First-principles data

At the PBEsol+D3 level, ordered Mg₀.₅Cd₀.₅Cl₂ (space group C2/m, #12) shows a calculated VBM–CBM gap of 3.96 eV.
At the HSEsol level, a sheet of HfSnS4 (space group P2/m) (1 layer) shows a calculated VBM–CBM gap of 1.11 eV.
At the HSEsol level, a (112̄0) surface slab of Ga1 Li1 Te2 (about 11 Å thick (on the ordered crystal's own axes), with S for the outermost Te) shows a calculated VBM–CBM gap of 1.48 eV.
According to r²SCAN, La1 Na1 O6 Zr2 (space group I4̄2m, #121) has a calculated VBM–CBM gap of 4.23 eV.
At the PBE level, the (0 1 0) facet of Ba2 La1 Nb1 O6 (space group C2/m, #12) (6.1 Å film) shows a calculated VBM–CBM gap of 2.22 eV.
According to HSE03, ordered AlSb₀.₅P₀.₅ (space group Cm, #8) has a calculated VBM–CBM gap of 1.56 eV.
According to vdW-DF, C1 N2 Ta2 W1 (space group Amm2, #38) has a calculated VBM–CBM gap of 0.00 eV.
At the B3LYP level, ordered In₀.₃₇₅Ga₀.₆₂₅P₀.₇₅As₀.₁₂₅Sb₀.₁₂₅ (space group Cm, #8) shows a calculated VBM–CBM gap of 0.96 eV.